unsupported 6-cation-layer ZrO2 (110) slab cleaved from the tetragonal P42/nmc phase, indexed on a 3.6 × 3.6 × 5.2 Å cell, with 1 × (O replaced by NH) on each face per 26 Å² cell by LDA on r²SCAN+rVV10 geometries (remark: not checked against measurements; the bare film is only metastable; it may have no barrier to the lower form; only metastable) -> formation energy per NH replacing one O of the pristine slab, using NH3 and producing H2O (negative if favorable) 0.887 eV